First-principles data

TlCu2InCl6 in R-3, No. 148; PET-OMat-S (machine-learned potential); shear modulus (Hill average): 5.33 GPa; Young's modulus (Hill average): 14.61 GPa; elastic constant C11: 36.65 GPa; elastic constant C12: 18.76 GPa; elastic constant C13: 13.73 GPa; elastic constant C33: 18.16 GPa
TiCo2Ni in I-4m2, No. 119; SevenNet-l3i5 (machine-learned potential); shear modulus (Hill average): 52.56 GPa; Young's modulus (Hill average): 143.6 GPa; elastic constant C11: 234.8 GPa; elastic constant C12: 152.4 GPa; elastic constant C13: 164.4 GPa; elastic constant C33: 187.9 GPa
TaSn2 in P6222, No. 180; PET-OMAD-S (machine-learned potential); shear modulus (Hill average): 71.16 GPa; Young's modulus (Hill average): 180.2 GPa; energy relative to the Fddd structure: 106.3 meV/atom; Poisson's ratio (Hill average): 0.266; longitudinal speed of sound in a polycrystal: 4.404 km/s; transverse speed of sound in a polycrystal: 2.487 km/s
Mg2Pb2SnSe5 in I4/mmm, No. 139; PET-OMAD-S (machine-learned potential); shear modulus (Hill average): 18.82 GPa; Young's modulus (Hill average): 50.07 GPa; elastic constant C11: 80.44 GPa; elastic constant C12: 50.33 GPa; elastic constant C13: 17.14 GPa; elastic constant C33: 112.0 GPa
Hg2Zn3SSe4 in R3m; PET-MAD-S 1.6 (machine-learned potential); shear modulus (Hill average): 21.23 GPa; Young's modulus (Hill average): 56.51 GPa; elastic constant C11: 86.05 GPa; elastic constant C12: 39.16 GPa; elastic constant C13: 36.28 GPa; elastic constant C33: 106.6 GPa
Ag4CuAl3 in P2/m, No. 10; HSE06 (remark: doubtful); shear modulus (Hill average): 35.00 GPa; Poisson's ratio (Hill average): 0.340; longitudinal speed of sound in a polycrystal: 4.406 km/s; transverse speed of sound in a polycrystal: 2.168 km/s; elastic Debye temperature: 287.3 K
Cd5MgSTe5 in Pmm2, No. 25; PET-OMat-S (machine-learned potential); shear modulus (Hill average): 13.75 GPa; Young's modulus (Hill average): 36.70 GPa; Poisson's ratio (Hill average): 0.335; longitudinal speed of sound in a polycrystal: 3.298 km/s; transverse speed of sound in a polycrystal: 1.644 km/s; elastic Debye temperature: 169.2 K
Ti4MoWNi2 in P4/mmm, No. 123; SevenNet-l3i5 (machine-learned potential); shear modulus (Hill average): 50.05 GPa; Young's modulus (Hill average): 137.1 GPa; elastic constant C11: 258.2 GPa; elastic constant C12: 130.2 GPa; elastic constant C13: 145.0 GPa; elastic constant C33: 226.6 GPa
InAl6As3Sb4 in R3m, No. 160; MACE-MPA-0 (machine-learned potential); shear modulus (Hill average): 23.99 GPa; Young's modulus (Hill average): 62.77 GPa; elastic constant C11: 89.35 GPa; elastic constant C12: 36.50 GPa; elastic constant C13: 34.21 GPa; elastic constant C33: 103.0 GPa
Cd5Mg3Se6Te2 in R3m, No. 160; PET-MAD-S 1.6 (machine-learned potential); shear modulus (Hill average): 16.11 GPa; Young's modulus (Hill average): 43.18 GPa; elastic constant C11: 70.31 GPa; elastic constant C12: 34.29 GPa; elastic constant C13: 30.01 GPa; elastic constant C33: 76.10 GPa
Na3Ag3Zn2NiO6 in P31m, No. 157; PET-OMat-S (machine-learned potential); shear modulus (Hill average): 11.65 GPa; Young's modulus (Hill average): 32.78 GPa; elastic constant C11: 95.11 GPa; elastic constant C12: 59.39 GPa; elastic constant C13: 34.29 GPa; elastic constant C33: 89.22 GPa
RaAg2SiS4 in I222, No. 23; PET-MAD-S 1.6 (machine-learned potential) (remark: doubtful: it relaxed to a cell whose proportions differ from the given one's by over 8%); shear modulus (Hill average): 13.76 GPa; Young's modulus (Hill average): 37.73 GPa; Poisson's ratio (Hill average): 0.371; longitudinal speed of sound in a polycrystal: 3.619 km/s; transverse speed of sound in a polycrystal: 1.639 km/s; elastic Debye temperature: 190.1 K
CeZnGe in P63/mmc, No. 194; r2SCAN (remark: doubtful); shear modulus (Hill average): 57.25 GPa; Young's modulus (Hill average): 136.0 GPa; elastic constant C11: 169.4 GPa; elastic constant C12: 38.29 GPa; elastic constant C13: 38.15 GPa; elastic constant C33: 102.1 GPa
SbInF6 in R-3, No. 148; PET-MAD-S 1.6 (machine-learned potential); shear modulus (Hill average): 16.46 GPa; Young's modulus (Hill average): 35.94 GPa; elastic constant C11: 30.34 GPa; elastic constant C12: -7.11 GPa; elastic constant C13: 16.79 GPa; elastic constant C33: 53.59 GPa
MnRhNiGa in Pmmm, No. 47; SevenNet-0 (machine-learned potential); shear modulus (Hill average): 38.60 GPa; Young's modulus (Hill average): 106.0 GPa; Poisson's ratio (Hill average): 0.373; longitudinal speed of sound in a polycrystal: 4.629 km/s; transverse speed of sound in a polycrystal: 2.083 km/s; elastic Debye temperature: 294.8 K
LaScAg2Cd2As4 in P3m1, No. 156; PET-OMAD-S (machine-learned potential); shear modulus (Hill average): 22.81 GPa; Young's modulus (Hill average): 62.01 GPa; elastic constant C11: 117.2 GPa; elastic constant C12: 56.08 GPa; elastic constant C13: 52.84 GPa; elastic constant C33: 105.6 GPa
Ti2Ta5 in I4/mmm; EAM (force field); shear modulus (Hill average): 58.16 GPa; Young's modulus (Hill average): 155.4 GPa; elastic constant C11: 210.5 GPa; elastic constant C12: 137.0 GPa; elastic constant C13: 133.6 GPa; elastic constant C33: 194.2 GPa
CoFe7 in Fm-3m, No. 225; PET-OMat-S (machine-learned potential); shear modulus (Hill average): 79.10 GPa; Young's modulus (Hill average): 166.7 GPa; elastic constant C11: 94.40 GPa; elastic constant C12: 46.13 GPa; elastic constant C44: 165.1 GPa; Poisson's ratio (Hill average): 0.053
CoTaNbSb3 in I212121, No. 24; PET-OMat-S (machine-learned potential); shear modulus (Hill average): 54.35 GPa; Young's modulus (Hill average): 142.0 GPa; Poisson's ratio (Hill average): 0.306; longitudinal speed of sound in a polycrystal: 4.461 km/s; transverse speed of sound in a polycrystal: 2.359 km/s; elastic Debye temperature: 290.3 K
Hf5Fe4Cu in P4/mmm, No. 123; PET-OMat-S (machine-learned potential); shear modulus (Hill average): 68.36 GPa; Young's modulus (Hill average): 178.3 GPa; elastic constant C11: 272.6 GPa; elastic constant C12: 89.67 GPa; elastic constant C13: 99.19 GPa; elastic constant C33: 245.4 GPa
Pt4PdCo7 in P-1; EAM (force field); shear modulus (Hill average): 57.82 GPa; Young's modulus (Hill average): 159.3 GPa; Poisson's ratio (Hill average): 0.377; longitudinal speed of sound in a polycrystal: 4.529 km/s; transverse speed of sound in a polycrystal: 2.012 km/s; elastic Debye temperature: 290.6 K
Cd5Hg2Se2Te5 in R3m, No. 160; SevenNet-l3i5+D3(BJ) (machine-learned potential); shear modulus (Hill average): 11.07 GPa; Young's modulus (Hill average): 30.43 GPa; elastic constant C11: 59.41 GPa; elastic constant C12: 33.31 GPa; elastic constant C13: 28.47 GPa; elastic constant C33: 62.97 GPa
Na2LaYSe4 in P2/m, No. 10; SevenNet-0 (machine-learned potential); shear modulus (Hill average): 17.39 GPa; Young's modulus (Hill average): 44.54 GPa; Poisson's ratio (Hill average): 0.281; longitudinal speed of sound in a polycrystal: 3.588 km/s; transverse speed of sound in a polycrystal: 1.980 km/s; elastic Debye temperature: 217.4 K
LaInHgS3 in Cmcm, No. 63; r2SCAN; shear modulus (Hill average): 12.99 GPa; Young's modulus (Hill average): 33.09 GPa; Poisson's ratio (Hill average): 0.273; longitudinal speed of sound in a polycrystal: 2.785 km/s; transverse speed of sound in a polycrystal: 1.556 km/s